HSE06-D3//r²SCAN+rVV10 run on EtOH adsorbed on amorphous SiO2 with 4.1 OH per nm², not dissociated, surface concentration 0.69E14 cm-2 (remark: the same calculation in r2SCAN+rVV10 missed its lab check; one small patch, and a learned potential made the glass; the surface is metastable, as it has a lower form) finished: adsorbate binding energy E_b (more negative = stronger binding) = -1.01 eV